DFT results

crystal, space group, system, theory, remark, result
4H-SiC, P63mc, "vanadium (V, which isn't a vacancy) on Si's site next to a vacancy of C, 4H polytype, charge -2, spin 1/2, on the hexagonal site of C and the quasi-cubic site of Si, about Cs symmetry, nucleus: C with 3 Si at 1.84 to 1.85 Å and 1 V at 2.12 Å, 2.12 Å from the atom with the most spin, mean of 2 alike", r²SCAN on HSE06 geometries, in a test radical the isotropic part was over 25% off the all-electron value, isotropic ¹³C hyperfine coupling a -8.44 MHz; axial ¹³C hyperfine coupling b (A∥ = a + 2b) 1.20 MHz
carbon (C), Fd-3m, "substitutional antimony atom, charge 0, spin 1/2, about C3v symmetry, nucleus: C with 4 C at 1.54 to 1.55 Å, 4.37 Å from the atom with the most spin, mean of 3 alike", DD-PBE0 on HSE06 geometries, the cell is far too small for this state, isotropic ¹³C hyperfine coupling a 27.3 MHz; axial ¹³C hyperfine coupling b (A∥ = a + 2b) 0.07 MHz; net spin on the atom (in its Voronoi cell) 0.005 electrons